First-principles data

Within r²SCAN+rVV10 with HSE06 band edges, a Zn(0001) contact to 1L-HfSe2 (remark: this method failed a lab check: a barrier's change between two contacts, against spectra) is found to have an electron barrier of 0.207 eV and a hole barrier of 0.929 eV.